Simulation summary

crystal, space group, case, functional, calculated widest gap near the Fermi level [eV], calculated gap between filled and empty levels [eV]
Pb2SnTiO6, P4mm, "neutral Pb-on-Sn antisite, 40-atom cell", DFT-HSE06, 2.972, 2.972
BiSbTe3, -, "Bi_Te[0] (next to 1 Bi and 2 Sb) in a sheet, 20-atom supercell", DFT-PBE, 0.637, 0.000
CrF3, "R-3c, no. 167", "Zn_Cr, 1 out of 8", LAK, 2.356, 0.000
AgNaClBr, "R3m, no. 160", "Pb_Ag, Pb doping level: 25%", DFT-PBE, 2.291, 0.000